{"compound": "amorphous oxide of In and Ga in the atomic ratio 3:1", "system": "O atom (bonded to 3 In and 1 Ga at 2.10 to 2.27 Å), non-defective cell, melt-quench realization 1", "method": "HSE06 on r²SCAN geometries", "remark": "such values missed their lab check; a learned potential made the glass", "quadrupole coupling C_Q of ¹⁷O [MHz]": 2.17}
{"compound": "the aqueous cleavage of the Ta-O bond of TaO(OH)2-OTaO(OH)2 (a cluster model of Ta2O5) by Cl⁻", "system": "3 further explicit waters, etchant at 1 mol/L, a path on which the metal first binds the new group", "method": "ωB97M-V/SMD//B3LYP-D4", "remark": "this method missed its lab check; includes the metal's uptake of water; the metal may hold too few waters; forms with a further bridge, which can be much lower, were left out", "electronic energy of the reactant complex relative to the separated reactants [kJ/mol]": -148.7, "electronic energy of the first transition state relative to the separated reactants (Ta-Cl forms) [kJ/mol]": -117.6, "electronic energy of the intermediate relative to the separated reactants (with the bond whole and a new group other than water on the metal) [kJ/mol]": -138.8, "electronic energy of the second transition state relative to the separated reactants (Ta-O breaks) [kJ/mol]": -94.3, "electronic energy of the product complex relative to the separated reactants [kJ/mol]": -100.7}
{"compound": "am-InGaZnO4", "system": "O atom (bonded to 2 In and 1 Ga; 3.13 Å from the defect) at an O vacancy holding one H (charge -1; as H on metal; the missing O was bonded to 2 In and 1 Zn; nearest metals In at 1.9 Å, Zn at 2.2 Å, In at 2.2 Å, Ga at 3.3 Å and Ga at 3.6 Å)", "method": "HSE06 on r²SCAN geometries", "remark": "such values missed their lab check; a learned potential made the glass; it may ionize in a larger cell; metals trap two of the electrons, and in HSE06 such forms are almost never as stable as charge +1; includes a lasting rearrangement of the glass", "quadrupole coupling C_Q of ¹⁷O [MHz]": 4.35}
{"compound": "amorphous oxide of Ga and Zn in the atomic ratio 1:2", "system": "11 O atoms (those within 4 Å of the defect) at interstitial H (charge -1; as H on metal; nearest metals Ga at 1.5 Å, Zn at 2.2 Å, Zn at 2.3 Å, Zn at 2.9 Å and Zn at 3.4 Å)", "method": "r2SCAN", "remark": "not checked against measurements; a learned potential made the glass; usually not the lowest form at this charge; without the cell's charged background, about 0.2 eV higher per unit of positive charge", "mean initial-state O 1s binding-energy shift (relative to the same atoms without the defect) [eV]": -0.17}
{"compound": "isolated Ru adatom at a close-packed step edge of Cu(100)", "method": "transition-state theory on r²SCAN+rVV10", "remark": "this method missed its lab check on barriers; the adatom is metastable, as it's lower once it enters or rearranges the surface", "rate per path of descending the step by a hop (25 °C) [s⁻¹]": 2.6e-10, "rate per path of descending the step by a hop (100 °C) [s⁻¹]": 7.6e-06, "rate per path of descending the step by a hop (250 °C) [s⁻¹]": 0.95, "rate per path of descending the step by a hop (400 °C) [s⁻¹]": 640}
{"compound": "CF2Br⁻ + Cl dissociation channel of electron attachment to an isolated CF2ClBr molecule", "method": "ωB97M-V//ωB97X-D3(BJ)", "remark": "not checked against measurements", "thermochemical threshold energy at 0 K [eV]": 1.15}
{"compound": "COH_ads → OH_ads + C_ads step on Si-terminated TiSi2(111) with the C54 structure", "method": "harmonic transition-state theory on rev-vdW-DF2", "remark": "this method missed its lab check on barriers", "log10 of the forward rate constant in s⁻¹ (200 °C)": 10.1, "log10 of the forward rate constant in s⁻¹ (300 °C)": 10.5, "log10 of the forward rate constant in s⁻¹ (400 °C)": 10.8}
{"compound": "Al(CH3)2Cl(a) → Al(CH3)2(a) + Cl(a) on the Al-terminated (110) face of Al3Ti", "method": "optB88-vdW//rev-vdW-DF2", "remark": "the same calculation in rev-vdW-DF2 missed its lab check; only an estimate, as no saddle converged; the top lies below the separated reactants or products", "energy of the transition state relative to the gas-phase reactant [eV]": -1.06}
{"compound": "α-GaN", "system": "pair made of indium at the gallium position and interstitial hydrogen (In_Ga–H_i), charge +1, Cs symmetry, local vibrational mode: the highest of 6, mainly a stretch of N-H", "method": "HSE06 at r²SCAN's lattice", "harmonic wavenumber [cm-1]": 3305}
{"compound": "body-centered cubic Nb", "system": "pair made of manganese on a lattice site and the vacancy (Mn_Nb–V_Nb), in the lowest-energy configuration along its migration path", "method": "r2SCAN", "local moment on the solute [μB]": 3.3, "change in the total moment from the defect [μB]": 2.4}
{"compound": "substrate-free (-201) film of beta-Ga2O3 (C2/m) made up of 6 cationic layers", "system": "indexed on a 12.2 × 3.0 × 5.8 Å cell, 2×1 cell, with 1 × (3 O replaced by 2 N) on each face per 45 Å² cell", "method": "r²SCAN+rVV10", "remark": "not checked against measurements", "change from the bulk in the spacing between cation layers 1 and 2 (counted from the surface, mean of both faces) [%]": -6.7, "change from the bulk in the spacing between cation layers 2 and 3 (counted from the surface, mean of both faces) [%]": -2.4, "change from the bulk in the spacing between cation layers 3 and 4 (counted from the surface, mean of both faces) [%]": 2.6}
{"compound": "gas-phase reaction Co(iPr-amd)2 → Co(iPr-amd)(CH3) + CH3CH(CH3)NCNCH(CH3)CH3", "system": "iPr-amd: N,N'-diisopropylacetamidinate", "method": "optB88-vdW//PBE0-D3(BJ)", "remark": "the same calculation in ωB97M-V missed its lab check on main-group barriers; the saddle lies below the separated products; a bond opens before this saddle, over an unknown barrier", "activation enthalpy at 298 K (one step) [kJ/mol]": 200.7}
{"compound": "gas-phase DI process e⁻ + CoCl2(NH3) → 2e⁻ + CoCl2⁺ + NH3", "method": "ωB97M-V//ωB97X-D3(BJ)", "remark": "not checked against measurements", "thermochemical threshold energy at 0 K [eV]": 11.89}
{"compound": "ZrRuSi", "space_group": "P-62m", "system": "r2SCAN-relaxed structure", "method": "LAK + Boltzmann transport with a constant mean free path", "remark": "the same calculation in r2SCAN missed its lab check; so anisotropic that a polycrystal's value can lie far from the mean", "ordinary weak-field Hall coefficient at 295 K (negative if electron-like) (field along a) [×10⁻¹⁰ m³/C]": -3.29, "ordinary weak-field Hall coefficient at 295 K (negative if electron-like) (field along c) [×10⁻¹⁰ m³/C]": -3.75, "ordinary weak-field Hall coefficient at 295 K (negative if electron-like) (averaged over directions) [×10⁻¹⁰ m³/C]": -3.44}
{"compound": "layer of adsorbed CN on Ni/Si-terminated NiSi(010) (lattice parameters b < a < c)", "system": "in-plane cell area 1.16 nm²", "method": "optB88-vdW//rev-vdW-DF2", "remark": "not checked against measurements; the surface itself rearranges", "mean formation energy per adsorbate (3.5 per nm², against CH4(g), NH3(g) and H2(g)) [eV]": 1.95}
{"compound": "the gas-phase reaction SiH3Me + H2O → SiH2Me(OH) + H2", "method": "ωB97M(2)//PBE0-D3(BJ)", "remark": "not checked against measurements; the barrier from the reactants' complex may be much higher", "activation enthalpy at 298 K (one step, from separated reactants) [kJ/mol]": 156.0}
{"compound": "first transition state in the aqueous cleavage of the Si-O bond of Si(OH)3-OAs(OH)2 (a cluster model of arsenic-doped oxide) by HF with H3O⁺", "system": "3 further explicit waters, etchant at 1 mol/L, its parts already together, associative path; at this point: Si-F forms and H transfer", "method": "B3LYP-D4/C-PCM", "Si-O distance (bond to the leaving group) [Å]": 1.619, "magnitude of the imaginary frequency [cm-1]": 175, "Si-F distance (forming bond) [Å]": 2.415, "angle between the forming bond and the bond to the leaving group [degrees]": 83}
{"compound": "gaseous CoI(CO)2", "system": "name: dicarbonyliodocobalt", "method": "r²SCAN-D4//ωB97X-D3(BJ)", "remark": "not checked against measurements; a ground state's spin is unsure", "adiabatic ionization energy [eV]": 8.70}
{"compound": "clean TiN (100) facet", "system": "reaction Ru(tmm)(CO)3 → Ru(tmm)(CO)2* + CO* (Ru(tmm)(CO)3 = tricarbonyl(trimethylenemethane)ruthenium) at a full inhibitor layer of trimethoxy(propyl)silane (bound by Si(nPr)(OMe)3 → SiC5H13O2* + CH3O*; 1.7 per nm²), surface cell area 1.78 nm², p = 10 Pa", "method": "transition-state theory on optB88-vdW//r²SCAN+rVV10", "remark": "not checked against measurements; its electronic state is in doubt; no saddle was found; the products lie above the transition state; with estimated vibrations", "log10 of the forward rate per site in s⁻¹, ignoring the reverse reaction (250 °C)": -0.9}
{"compound": "hydroxylated (101) face of α-cristobalite SiO2 with 4.9 OH nm⁻² present as single silanols", "system": "band of the antisymmetric Ru-C stretch of CH bonded to two C and Ru (mixed with the skeletal bend at CH bonded to two C and Ru; one mode per cell) at the reacting site after the step O-H* + Ru(EtCp)(dmpd) → O-Ru(EtCp)* + Hdmpd (dmpd = 2,4-dimethylpentadienyl), in-plane cell area of 1.6 nm²", "method": "PBEsol", "remark": "not checked against measurements; the product may have lower forms; rough, from few k-points", "infrared intensity (per cell, summed over both in-plane directions) [km/mol]": 1.2}
{"compound": "Si(001) with an overlayer of SiO2 (model 3)", "system": "Si atom (bonded to 1 H at 1.59 Å and 3 Si at 2.31 to 2.33 Å; bonded to the added H; 7.4 Å into the Si from the interface) at interstitial H (charge +1; 8.3 Å into the Si from the interface) in a stack", "method": "HSE06 ΔSCF", "remark": "atoms' shifts narrowly missed their lab check; one small model of the interface; the frozen core made Si's shifts 12% too large in test molecules", "core-level Si 2p binding-energy shift (relative to the same atom without the defect) [eV]": 1.10}
{"compound": "neutral Co atom interacting with a neutral Sn atom in vacuum", "system": "lowest-energy state found, ratio of the interatomic potential to the unscreened nuclear repulsion", "method": "scalar-relativistic r²SCAN", "remark": "not checked against measurements", "screening function (0.7 Å apart)": 0.0226, "screening function (0.8 Å apart)": 0.0158, "screening function (0.9 Å apart)": 0.0113}
{"compound": "lone zinc atom on a free-standing one-layer 1H-WS2 membrane with one vacant S column (two S atoms missing)", "method": "r²SCAN+rVV10", "remark": "this method missed its lab check", "binding energy (at its deepest site, against the free atom, positive if bound) [eV]": 0.25, "energy relative to the free atom (at the transition state for passing through) [eV]": 3.12, "energy relative to bulk Zn (at its deepest site) [eV]": 1.43, "energy relative to bulk Zn (at the transition state for passing through) [eV]": 4.81, "energy relative to an adatom on the pristine sheet (at its deepest site) [eV]": -0.08, "energy relative to an adatom on the pristine sheet (at the transition state for passing through) [eV]": 3.29}
{"compound": "a-InGaZnO (In:Ga:Zn = 1:1:4)", "system": "Ga atom (bonded to 4 O; 2.75 Å from the defect) at interstitial H (charge +1; as a hydroxyl; nearest metals Zn at 2.3 Å, Zn at 2.5 Å, Zn at 2.5 Å, In at 2.6 Å and Ga at 2.7 Å)", "method": "r2SCAN", "remark": "not checked against measurements; a learned potential made the glass; without the cell's charged background, about 0.2 eV higher per unit of positive charge; with the core hole its sign may differ", "initial-state Ga 1s binding-energy shift (relative to its element's mean in the defect-free film) [eV]": 0.12, "initial-state Ga 1s binding-energy shift (relative to the same atom without the defect) [eV]": 0.06}
{"compound": "oxygen incorporated substitutionally at one lattice site 3.4 Å into ferromagnetic nickel from its (100) surface", "system": "O does not stay on-site when relaxed", "method": "rev-vdW-DF2", "height of O above the clean surface's top atoms [Å]": -3.89, "displacement of O from the lattice site [Å]": 0.84, "distance from O to the nearest Ni [Å]": 1.87, "Bader charge of O [e]": -0.85, "change in the slab's magnetic moment [μB]": -0.4, "largest displacement of a host atom [Å]": 0.07}
{"compound": "bare wurtzite ZnO(10-10)", "system": "ordered monolayer of the thiol C4H10S (R-SH → RS* + H*, R = butyl, H* on a surface anion)", "method": "BEEF-vdW on rev-vdW-DF2 geometries", "remark": "not checked against measurements; a small difference, which magnifies errors", "reaction energy per added molecule (on going from 2.98 to 3.98 per nm², negative if favourable) [eV]": -2.0, "reaction energy per added molecule (on going from 3.98 to 4.47 per nm², negative if favourable) [eV]": -1.0}
{"compound": "O-covered Mo(110) (0.50 ML, threefold sites, 2×1)", "system": "C atom (bonded to 3 F and C; one of 2 alike) of intact adsorbed hexafluoroacetylacetone (enol), areal coverage of 0.89 per square nanometer", "method": "r²SCAN+rVV10", "remark": "at best metastable, as a reacted form is lower", "shortest bond length C-F [Å]": 1.33, "longest bond length C-F [Å]": 1.36, "bond length C-C [Å]": 1.52, "height above the adsorbate-free surface's top heavy atom [Å]": 2.2}
{"compound": "amorphous In-Ga-Zn oxide (In:Ga:Zn = 2:1:2)", "system": "O atom (bonded to 1 In, 1 Ga and 1 Zn at 1.91 to 2.07 Å), defect-free, quenched sample 1", "method": "HSE06 on r²SCAN geometries", "remark": "such values missed their lab check; a learned potential made the glass", "quadrupole coupling C_Q of ¹⁷O [MHz]": 5.70}
{"compound": "one tungsten atom on an unsupported 1H-phase NbS2 monolayer with one sulfur vacancy on the upper side", "system": "at its adsorption site for approach from above, sheet supercell of 47 atoms", "method": "rev-vdW-DF2", "work function (on the atom's side) [eV]": 5.80}
{"compound": "In dangling bond (back-bonded to two P and one O) near the Al2O3/In-terminated InP(001) interface", "system": "0.4 Å into the InP from interface 2, the lower cation-terminated (001) face of InP against Al2O3, total charge 0, reaction: In• + H2O → In-OH + H", "method": "RPBE", "remark": "one path at one site in one model; the released atom ends up bonded, not free; the products have a lower arrangement; not checked against measurements", "reverse barrier [eV]": 0.38}
{"compound": "monoclinic HfO2", "space_group": "P21/c", "system": "Mg on Hf's site next to interstitial Cu, in its lowest form at each charge", "method": "DD-r²SCAN", "remark": "not checked against measurements", "relaxation volume (charge +1, Fermi level at the valence band top) [Å³]": 4.1, "relaxation volume (charge +1, Fermi level at the conduction band bottom) [Å³]": 5.4, "slope of the formation energy with tensile biaxial strain in the (001) plane (charge +1, Fermi level at the valence band top) [meV/%]": -62, "slope of the formation energy with tensile strain under uniaxial stress along [100] (charge +1, Fermi level at the valence band top) [meV/%]": -56}
{"compound": "Hg at the Σ9 symmetric tilt grain boundary with [1-10] tilt axis and (221) habit plane in fcc Al", "system": "A = 0.96 nm² per solute", "method": "PBEsol", "remark": "the same calculation in r2SCAN missed its lab check", "segregation energy from a substitutional site in bulk Al (negative if bound) (most stable site) [eV]": -0.35}